Calculated properties

At the DFT (r2SCAN) level, LiOsAs2O6 in No. 146 (remark: doubtful) shows a m_h* (harmonic average over directions) of 3.888 m0.